Simulation summary

Mg2InVO6 [R3], Hf_{V}, 1/4 substitution by HSE06 -> theoretical widest gap near the Fermi level 3.333 eV, theoretical gap between filled and empty levels 0.000 eV